Calculated properties

r2SCAN+rVV10 gives PS2 [P21] an electron mass (along b) of 0.46 m_e, an electron mass (at 5° from [101]) of 1.6 m_e and an electron mass (at 8° from [10−1]) of 3.6 m_e.

r2SCAN meta-GGA gives MgIrZnSi [P63mc] an electrons per atom (filled shells, Ir 5d) of 8.4, a band centre from the Fermi level (filled shells, Ir 5d) of -3.36 eV, an electrons per atom (filled shells, Zn 3d) of 10, a band centre from the Fermi level (filled shells, Zn 3d) of -7.50 eV, an electrons per atom (filled shells, Si 3p) of 3.3 and a band centre from the Fermi level (filled shells, Si 3p) of -4.05 eV.

r2SCAN meta-GGA gives BaYCuS3 [P21/m] a gap slope with pressure of -10.2 meV/GPa, a calculated gap slope with log volume of 0.58 eV, a calculated least direct gap slope with log volume of 0.58 eV and a hydrostatic bulk modulus of 57.0 GPa.

r2SCAN meta-GGA predicts that MgTi3N4 [Cmmm] has an interband ε2 (3 eV) of 6.3 and an interband ε2 (5 eV) of 7.9.